Within r²SCAN, FeCoP$_{2}$ [Pmn2$_{1}$] is found to have an electric field gradient V$_{zz}$ at Fe of 1.70 ×10²¹ V/m², a η of the EFG at Fe of 0.89, an electric field gradient V$_{zz}$ at Co of 1.25 ×10²¹ V/m², a η of the EFG at Co of 0.72, a Co NQCC (absolute value) of 12.7 MHz and a max. NQR freq. (Co) of 2.57 MHz. Within r²SCAN+rVV10, C$_{18}$H$_{24}$Cl$_{2}$N$_{4}$O$_{2}$ [P$\bar{1}$] is found to have an electric field gradient V$_{zz}$ at O of -13.7 ×10²¹ V/m², a η of the EFG at O of 0.81, an O NQCC (absolute value) of 8.49 MHz, a max. NQR freq. (O) of 2.32 MHz, an electric field gradient V$_{zz}$ at Cl of 0.87 ×10²¹ V/m² and a η of the EFG at Cl of 0.51. Within r²SCAN, TlInF$_{4}$ [C2/c] is found to have an electric field gradient V$_{zz}$ at Tl of -7.57 ×10²¹ V/m², a η of the EFG at Tl of 0.66, an electric field gradient V$_{zz}$ at In of -10.0 ×10²¹ V/m², a η of the EFG at In of 0.06, an In NQCC (absolute value) of 187 MHz and a max. NQR freq. (In) of 31.2 MHz. AgGe$_{2}$TeSe$_{2}$ [Cmc2$_{1}$] was studied in r²SCAN+rVV10, where its electric field gradient V$_{zz}$ at Ag equals 5.59 ×10²¹ V/m², its η of the EFG at Ag equals 0.00, its electric field gradient V$_{zz}$ at Ge equals -2.80 ×10²¹ V/m², its η of the EFG at Ge equals 0.45, its Ge NQCC (absolute value) equals 13.3 MHz and its max. NQR freq. (Ge) equals 2.17 MHz.